the reactant complex of the gas-phase protolysis SnCl4 + N2H4 → Sn(NH2NH)Cl3 + HCl, singlet | ωB97X-D3(BJ) | S − ΣS(free reactants) at 298 K, 1 bar: -152.2 J/(mol K) | net charge of the first reactant fragment from Hirshfeld population analysis: -0.26 e
ligand-exchange intermediate for In(CH3)3(g) + Al(CH3)2Cl(g) → In(CH3)2Cl(g) + Al(CH3)3(g), spin singlet, original and newly formed bonds coexisting | ωB97X-D3(BJ) | S − ΣS(free reactants) at 298 K, 1 bar: -194.6 J/(mol K) | net charge of the first reactant fragment from Hirshfeld population analysis: 0.16 e
intermediate of the gas-phase ligand exchange Ni(CH2CHCH2)Cp + AlI3 → NiCpI + Al(CH2CHCH2)I2, spin singlet, original and newly formed bonds coexisting | ωB97X-D3(BJ) | S − ΣS(free reactants) at 298 K, 1 bar: -185.0 J/(mol K) | net charge of the first reactant fragment from Hirshfeld population analysis: 0.17 e
reactant-side complex on the gas-phase pathway from HfI4 + Si(OH)(CH3)(OSiH3)2 to Hf(OSi(CH3)(OSiH3)2)I3 + HI, singlet; second reactant: a molecular model of a silanol beside a methyl; surface modeled: a low-k organosilicate | ωB97X-D3(BJ) | S − ΣS(free reactants) at 298 K, 1 bar: -186.3 J/(mol K) | net charge of the first reactant fragment from Hirshfeld population analysis: -0.10 e
intermediate of the gas-phase ligand exchange ScCp2Cl + BH3 → ScHCp2 + BH2Cl, spin singlet, original and newly formed bonds coexisting | ωB97X-D3(BJ) | S − ΣS(free reactants) at 298 K, 1 bar: -161.7 J/(mol K) | r(Sc–B) for the extra bond linking the two reactants: 2.71 angstrom | Mayer bond order for the additional inter-reactant Sc-B bond: 0.18 | net charge of the first reactant fragment from Hirshfeld population analysis: 0.26 e
entrance-channel complex of the gas-phase MoO2Cl2 + SiCl3 → MoO2Cl + SiCl4 abstraction, total electron spin 1/2 | ωB97X-D3(BJ) | S − ΣS(free reactants) at 298 K, 1 bar: -146.5 J/(mol K) | net charge of the first reactant fragment from Hirshfeld population analysis: -0.01 e | net spin population (α − β) on the first reactant moiety: 0.03